α-Al2O3 (R-3c), C–Ge defect pair (C_O–Ge_Al), charge +1, spin 1, about C1 symmetry, nucleus: Al with 5 O at 1.84 to 1.97 Å and 1 C at 1.98 Å, 1.98 Å from the atom with the most spin / DFT-HSE06 (remark: the isotropic part lacks core polarization) / principal ²⁷Al hyperfine coupling of smallest magnitude 12.2 MHz / aluminum-27 A-tensor principal value ranked second by magnitude 12.5 MHz / largest-magnitude principal value of the ²⁷Al hyperfine tensor 27.9 MHz
wurtzite AlN (P63mc), Ga on Al's site next to Ge on Al's site, charge 0, spin 1/2, about Cs symmetry, nucleus: Al with 4 N at 1.86 to 1.89 Å, 3.19 Å from the atom with the most spin / DFT-HSE06 (remark: this charge is never the stable one; the isotropic part lacks core polarization) / principal ²⁷Al hyperfine coupling of smallest magnitude 19.4 MHz / aluminum-27 A-tensor principal value ranked second by magnitude 19.6 MHz / largest-magnitude principal value of the ²⁷Al hyperfine tensor 25.7 MHz